First-principles data

Calculations on the reaction [C4H9S]* + LaCp3 → C5H5* + [C4H9S]La(C5H5)2* (LaCp3 = tris(cyclopentadienyl)lanthanum) at a full inhibitor layer of butanethiol (bound by BuSH + OH* → C4H9S* + H2O; 3.3 per nm²) on amorphous HfO2 with 6.7 OH/nm² (at a gas pressure of 10 Pa, in a 1.19 nm² simulation cell) with transition-state theory on rev-vdW-DF2//r²SCAN+rVV10 (remark: not checked against measurements; an unconfirmed saddle; one patch of a glass that a learned potential made; with estimated vibrations) yield a kB T² d ln k/dT for the reaction from the adsorbed state at 250 °C of 1.20 eV, a log10 of the forward rate constant from the adsorbed state (s⁻¹) at 250 °C of 1.6 and a log10 of the forward rate per site in s⁻¹ at 250 °C, ignoring the reverse reaction of -4.3. Calculations on the reaction Mo(cht)(CO)3 → C10H7MoO3* + H* (by C-H scission, on the surface's metal atoms; Mo(cht)(CO)3 = tricarbonyl(cycloheptatriene)molybdenum) at a full inhibitor layer of trimethoxy(propyl)silane (bound by Si(nPr)(OMe)3 → SiC5H13O2* + CH3O*; 1.7 per nm²) on bare TiN(100) slab (at a gas pressure of 10 Pa, in a 1.78 nm² simulation cell) with transition-state theory on r²SCAN+rVV10 (remark: not checked against measurements; an unconfirmed saddle; with estimated vibrations) yield a kB T² d ln k/dT for the reaction from the adsorbed state at 250 °C of 1.99 eV, a log₁₀ of the Arrhenius prefactor for the surface reaction starting from the adsorbed state, in s⁻¹, at 250 °C of 13.1, a log10 of the forward rate constant from the adsorbed state (s⁻¹) at 250 °C of -6.1, a lg(k_rev/s⁻¹), T = 250 °C of 9.2 and a log10 of the reactive uptake coefficient at 250 °C of -15.7.